We ran PBEsol on a 2D sheet of ordered HfPtS₁.₅Se₂.₅ (remark: doubtful) and found that its ionization energy is 5.44 eV.
We ran HSE06 on the (010) facet of monoclinic LuHOSe [P2₁/m] (7.8 Å film) and found that its ionization energy is 5.59 eV.
When the (100) facet of orthorhombic CdHg₂S₃ [Imm2] (6.2 Å film) is calculated with HSE06, the ionization energy is 6.18 eV.
We ran r2SCAN on the (100) facet of orthorhombic ordered Hg₀.₄Zn₀.₆Se [Imm2] (6.2 Å film) and found that its ionization energy is 5.78 eV.
We ran PBEsol on the (100) facet of orthorhombic ordered Cd₀.₂₅Zn₀.₇₅S [Pmn2₁] (9.6 Å film) and found that its ionization energy is 6.06 eV.
When the (001) facet of monoclinic CsKO [C2/m] (6.8 Å film) is calculated with HSE06, the ionization energy is 2.54 eV.
When the (010) facet of orthorhombic MgHg₂Te₃ [Imm2] (20.6 Å film) is calculated with PBEsol+D3(BJ), the ionization energy is 5.24 eV.
When the (10-10) surface of CsK2At3 [P-3m1] (4.5 Å film) is calculated with r2SCAN+rVV10, the ionization energy is 5.06 eV.